Computed values

harmonic transition-state theory on RPBE//rev-vdW-DF2 predicts that the reaction Al(CH3CH(CH2)CH3)(acac)* → Al(CH3CH(CH2)CH3)* + acac* on Al-terminated θ-CuAl2(001) (acac: acetylacetonate) (remark: the surface itself rearranges; DFT didn't follow the whole path) has a base-10 logarithm of the per-site reverse rate constant in s⁻¹ at 300 °C and unit coverages of 7.4.

r²SCAN-D4//ωB97X-D3(BJ) gives the gas-phase dissociative ionization e⁻ + SiCl2(NEtMe) → SiCl2⁺ + NEtMe + 2 e⁻ (remark: not checked against measurements) a thermodynamic energy threshold E_thr at 0 K of 11.64 eV.

PBEsol ΔSCF on HSE06 geometries gives an Al atom (bonded to 3 O at 1.68 to 1.73 Å; 2.0 Å from the defect's centre; 4.6 Å into the amorphous Al2O3 from the interface at the Ga face (0001) of GaN) at an O vacancy (charge +2; 4.8 Å into the amorphous Al2O3 from the interface at the Ga face (0001) of GaN) in a stack of Al2O3 on GaN(0001) (remark: atoms' shifts narrowly missed their lab check; one small model of the interface; the glass has partly ordered; includes a wider rearrangement of the stack; a final state kept from drawing electrons into an empty level; the frozen core made Al's shifts 12% off in test molecules; not converged with the cell's size) an Al 2p chemical shift relative to the same atom in the absence of the defect of 1.69 eV and a ΔE_B^initial(Al 2p) vs. the same atom without the defect of 1.73 eV.

transition-state theory on r²SCAN+rVV10 gives the etch step (*O)Si(CH3)3 + HF(g) + HF(g) → *OH + HF(g) + SiF(CH3)3(g) (HF breaking the last Si-O back bond, with a second HF as the proton's relay) on (101) surface of α-cristobalite SiO2 bearing 2.4 trimethylsiloxy and 2.4 OH groups per nm² (surface area of 1.63 nm² per cell) (remark: this method missed its lab check on barriers; a higher saddle may lie on the way) a log10 of the first-order rate constant in s⁻¹ for reaction of the adsorbed reactant at 25 °C of -12.1, a log10 of the first-order rate constant in s⁻¹ for reaction of the adsorbed reactant at 250 °C of -1.7 and a log10 of the first-order rate constant in s⁻¹ for reaction of the adsorbed reactant at 600 °C of 3.8.

r²SCAN+rVV10 predicts that defective TiO2 (structure type α-PbO2) with 1 O missing and 2 Ti substituted by Sc in 12 f.u. (most stable configuration found, fully relaxed cell) (remark: this method missed its lab check; the rutile cell can't hold a distortion that may lower it; these methods wrongly put other TiO2 phases below rutile; the α-PbO2-type cell's phonons weren't tested) has an energy relative to rutile of -30.2 meV per formula unit.

r2SCAN meta-GGA predicts that an In atom (neighbours O at 2.07, 2.12, 2.14 and 2.16 Å; nearest metal Zn at 2.96 Å; 2.42 Å from the defect) at an O vacancy (charge +1; the missing O was bonded to 1 In, 1 Ga and 2 Zn; nearest metals Ga at 1.7 Å, In at 2.4 Å, Zn at 2.4 Å, Zn at 2.9 Å and Zn at 3.4 Å) in melt-quenched amorphous InGaZnO4 (quench rate 270 K/ps) (remark: not checked against measurements; a learned potential made the glass; the structure isn't a minimum in HSE06; this method's Ga and In couplings were 30 to 70% too small in two measured radicals; the isotropic part lacks core polarization; this form is never the stable one in HSE06) has an isotropic ¹¹⁵In HFCC of 315 MHz, a ¹¹⁵In HFCC (smallest-magnitude principal component) of 294 MHz, an intermediate-magnitude principal value of the ¹¹⁵In hyperfine tensor of 296 MHz and a principal value of A(¹¹⁵In) with the largest magnitude of 355 MHz.

HSE06 hybrid DFT predicts that Ar at an interstitial site in zirconia in No. 29 (remark: the carriers may be the host's own; a lower state may be missing; a charge may not be stable; this method missed its lab check on levels) has a no-phonon line energy for hole trapping by the defect in charge state -1 of 4.70 eV, a reorganization energy for hole capture by the q = -1 defect of 1.06 eV, an avg. phonon energy (h⁺ capture at q = -1) of 62 meV, a lower bound on the Huang–Rhys factor S for hole capture in charge state -1 of 17.1, a classical barrier for nonradiative hole capture in charge state -1 of 3.12 eV and a peak photon energy emitted if hole capture by the -1 charge state is radiative of 3.64 eV.

ωB97M-V//r²SCAN+rVV10 gives the reaction O-TiCl3* + H2O → O-TiCl2(OH)* + HCl (co-reactant's ligand exchange; following O-H* + TiCl4 → O-TiCl3* + HCl; the grafted Ti is bonded to one O and one OH of the surface) on hydroxylated anatase TiO2(001) with 4.7 terminal OH/nm² (A = 1.28 nm² per surface cell) (remark: not checked against measurements; other bonds change too) an energy of the separated products relative to the separated reactants of -0.19 eV.

HSE06 ΔSCF on r²SCAN+rVV10 geometries predicts that a Cl atom (bonded to H, and to Al of the surface; donating an H bond to F) of intact adsorbed HCl on amorphous Al2O3 bearing 7.2 fluorine atoms per square nanometer (at a coverage of 0.90/nm²) (remark: not checked against measurements; one small patch, and a learned potential made the glass; the surface is metastable, as it has a lower form; a bond of the surface opens) has a Cl 2p3/2 BE shift (reference: Cl attached to H in HCl vapor) of -0.26 eV.

optB88-vdW//rev-vdW-DF2 gives CH-covered Si-terminated PtSi(011) (cell axes b < a < c) (in-plane cell area 1.58 nm²) (remark: not checked against measurements; the surface itself rearranges; the thin slab's top layer has slid) an average formation energy per adsorbate with respect to CH4 and H2 gases, 10.8 adsorbates/nm² of 1.99 eV.

rev-vdW-DF2 gives the band of the scissor of SiH2 bonded to C and Si (one mode per cell) at the reacting site after the step SiH3CH3(g) → SiH2CH3* + H* (at an adatom and the nearest rest atom (bare Si and bare Si)) on clean Si(111)-2×2 with adatoms (1.5 nm² cell) (remark: the product may have lower forms) a wave number (harmonic) of 899 cm⁻¹.

r²SCAN-D4/SMD//B3LYP-D4 predicts that the aqueous cleavage of the Si-H bond of Si(SiH3)2(OH)-H (a cluster model of silicon) by water (3 further explicit waters, in pure water, associative path) (remark: this method missed its lab check; the change with temperature is unreliable) has a log₁₀(k_TST/s⁻¹) per bond (pure H₂O, 80 °C) of -0.6 and a log₁₀(k_TST/s⁻¹) per bond (pure H₂O, 160 °C) of 0.2.

HSE06-D3(BJ)//r²SCAN+rVV10 with a ωB97M-V cluster correction gives the etch step (*GeH)(*Si)2Si(OH) + H2O(g) → (*Si)2Si(OH)2 + *GeH2 (H2O breaking the Si-Ge dimer bond) on Si0.5Ge0.5(100)(2×1) with two H per dimer (one on each atom) (reacting Si initially bonded to O (1.66 Å), Si (2.35 Å), Si (2.36 Å) and Ge (2.47 Å), breaking the 2.47 Å bond, cell area 1.22 nm²) (remark: not checked against measurements; one random arrangement of the alloy) a pre-reaction adsorption energy (negative = favorable) of -0.40 eV and a reaction energy from separated reactants to product of -1.06 eV.

TASK on r²SCAN geometries predicts that InGaZnO4 (R3m) with Si on 6.25% of the Ga sites (7.7×10²⁰ cm⁻³) (crystal with Ga and Zn in separate layers, periodic array of neutral dopants, at the undoped r2SCAN lattice, no spin-orbit coupling) (remark: not checked against measurements) has a Fermi level referenced to the CBM in the charged, jellium-compensated undoped cell with as many conduction electrons of 0.925 eV.

transition-state theory on ωB97M-V//PBE0-D3(BJ) predicts that the gas-phase reaction Ge(iPr-amd)2 + H2O → Ge(OH)(iPr-amd) + HiPr-amd (iPr-amd: N,N'-diisopropylacetamidinato) (remark: not checked against measurements; the reactants first form a complex; the barrier from the reactants' complex may be much higher) has a log10 of the pseudo-first-order rate constant in s⁻¹ at 100 Pa of co-reactant and 200 °C of 1.9, a log10 of the pseudo-first-order rate constant in s⁻¹ at 100 Pa of co-reactant and 300 °C of 2.0 and a log10 of the pseudo-first-order rate constant in s⁻¹ at 100 Pa of co-reactant and 400 °C of 2.0.

r²SCAN+rVV10//rev-vdW-DF2 gives H2 on H-precovered Rh(111) (13.9 H/nm²) (in-plane cell area 1.01 nm²) (remark: the same calculation in rev-vdW-DF2 missed its lab check on clean surfaces; it may split as it lands; the slab's lower magnetic state isn't used) an adsorption energy penalty vs. the clean surface (positive = weaker binding) of 0.27 eV.

PBEsol ΔSCF on HSE06 geometries predicts that an O atom (bonded to 2 Si at 1.61 to 1.66 Å with an angle of 132°; 0.1 Å into the Si from the interface) in a stack of Si2N2O on (001)-oriented Si (remark: atoms' shifts narrowly missed their lab check; one small model of the interface; includes this model's interface dipole) has a core-level shift (CLS) of O 1s from its mean binding energy at interior sites of the amorphous Si2N2O of 0.18 eV, an initial-state O 1s core-level shift with respect to the average line position inside the a-Si2N2O of 0.57 eV and a core-hole screening contribution to the O 1s shift with respect to the average line in the interior of the amorphous Si2N2O of -0.39 eV.

HSE06 ΔSCF on r²SCAN geometries gives an O vacancy in hafnon (hafnium silicate) (charge +2, atom: Si with 4 O at 1.60 to 1.76 Å, 2.5 Å from the defect) (remark: such values missed their lab check; the frozen core may make Si's shifts 10 to 20% too large) a ΔBE(Si 2p) vs. defect-free bulk of 1.00 eV.

r²SCAN+rVV10//rev-vdW-DF2 predicts that AlHCl2* dissociation to AlCl2* + H* at the (110) surface of tungsten (remark: this method puts whole depositions too far uphill; a pose with a barely broken bond is lower) has a reaction energy for separately adsorbed reactants and products of 0.11 eV.

rev-vdW-DF2//r²SCAN+rVV10 gives the removal of one surface atom as H2O(g) on structurally rearranged OH-functionalized amorphous Ta2O5 that has adsorbed 6.3 HF molecules per square nanometer (surface area of 1.27 nm² per cell) (remark: not checked against measurements; a rebuilt layer, which a real surface needn't reach; an upper bound; one patch of a glass that a learned potential made) a lowest removal energy found among the sites, with any ligands supplied by the surface of 0.87 eV.

HSE06 (partly with r²SCAN force constants) + T-matrix and Boltzmann transport predicts that Cr at the B position in zincblende boron phosphide in No. 216 (1 × 10^20 defects per cm^3, each with charge +1 and 2 unpaired electrons, no phonon scattering by free carriers) (remark: the same calculation in r2SCAN missed its lab check on dopants that give free carriers; leaves out scattering by the defect's spin or reorientation; from a small supercell, whose images affect the defect strongly) has a reduction in lattice thermal conductivity at 300 K of 71 % and a defect contribution to the thermal resistivity at 300 K of 4.5 m K/kW.

ωB97M-V//ωB97X-D3(BJ) gives gaseous CuH(acac) (name: (acetylacetonato)hydridocopper) (remark: not checked against measurements; the double hybrid and the other functionals disagree) an EA_v of 1.43 eV, an adiabatic EA of 1.95 eV and an anion VDE of 2.55 eV.

DD-PBE0 gives an O vacancy holding one H in amorphous In-Ga-Zn oxide (In:Ga:Zn = 2:1:3) (mean over sites) (remark: a learned potential made the glass; not checked against measurements; leaves out sites that trap nothing, so probably too deep for the whole film; some of its traps are shallow in r2SCAN, and may ionise in a larger cell) a (+1/-1) defect level below the bottom of the conduction band of -0.48 eV and an energy separation E_C − E_T for the +1/-1 transition, each charge state having made any downhill hop of -0.53 eV.

RPBE//rev-vdW-DF2 gives the reaction Ru(Cp)* + H* → Ru* + CpH* on Ru(0001) (remark: this method puts whole depositions too far uphill) a reaction energy for separately adsorbed reactants and products of 1.18 eV.

scalar-relativistic r²SCAN gives a free pair of neutral beryllium and rubidium atoms (sign convention: + for a positive Rb end, state: lowest found) a dipole moment with the atoms 2.4 Å apart of 7.54 D, a dipole moment with the atoms 2.6 Å apart of 7.94 D, a dipole moment with the atoms 2.8 Å apart of 3.12 D and a dipole moment with the atoms 3 Å apart of 3.52 D.

harmonic transition-state theory on rev-vdW-DF2 predicts that the reaction AlCpCl* → Al(Cp)* + Cl* on Al/Sc-terminated Al3Sc(111) (remark: this method missed its lab check on barriers) has a log10 k_fwd (s⁻¹) at 200 °C of 10.9, a log10 k_fwd (s⁻¹) at 300 °C of 11.3, a log10 k_fwd (s⁻¹) at 400 °C of 11.5 and a base-10 logarithm of the per-site reverse rate constant in s⁻¹ at 300 °C and unit coverages of 10.3.

B3LYP-D4/C-PCM with no outer waters gives the neutral complex [CuBr(H2O)3] in water (distorted tetrahedral, singlet) a largest harmonic wavenumber of 3838 cm⁻¹.

optB86b-vdW gives an 8-layer stack of BN in Ab Bc Ca Ab Bc Ca Ab Bc stacking (stacking listed bottom to top, anions in uppercase) (remark: not checked against measurements) a lattice parameter fixed to that of the isolated monolayer of 2.510 angstrom, an interlayer binding energy per interface of 25.78 meV/Å², a potential step ΔV (upper minus lower vacuum) of 1017.5 mV and a 2D polarization P_z (+z upward, normal to the layers) of 9.009 pC/m.

r²SCAN+rVV10 predicts that the P21/c monoclinic phase of HfO2 with Ce dopants occupying 6.25% of cation sites (polar-phase (111) in-plane lattice, ε_∥ = 0%, this phase in its lowest-energy epitaxial orientation, single quasirandom Hf30Ce2O64 supercell) (remark: the monoclinic phase is strongly distorted) has an effective coordination number around Ce of 6.3, a mean Ce bond length of 2.255 angstrom, an effective coordination number around Hf of 6.2, a mean Hf bond length of 2.114 angstrom, an effective coordination number around O of 3.2 and a mean O bond length of 2.123 angstrom.

ωB97M-V/SMD//B3LYP-D4 predicts that the aqueous acid etch step on an oxidized Sn nitride surface (cluster Sn(OH)3-NHSn(OH)3, Sn-N bond hydrolyzed with H3O⁺) (hydrolysis reaction, 3 additional explicit waters, etchant concentration 1 mol/L) (remark: this method missed its lab check; no saddle was found, so a constrained structure stands in for it; includes the metal's uptake of water; the metal may hold too few waters; forms with a further bridge, which can be much lower, were left out) has a classical barrier height for Sn–N bond rupture relative to separated reactants of -132.3 kJ/mol.

PBEsol on r²SCAN geometries gives an extra Co atom in amorphous Si3N4 (mean over cells' lowest sites) (remark: not checked against measurements; a learned potential made the glass; the guest binds to a flaw of the glass in some cells; charge or spin leaves the guest in some cells; an electronic state is unsure; this method may prefer other sites; inside a band) a (+3/+2) defect level above the top of the valence band of -0.60 eV.

G0W0 from r²SCAN + r²SCAN relaxation energies predicts that As at the Si position in disilicon dinitride oxide in No. 36 (remark: the host's gap may be too narrow; not converged with the cell's size; not checked against measurements) has a (+1/-1) defect level above the top of the valence band of 4.23 eV.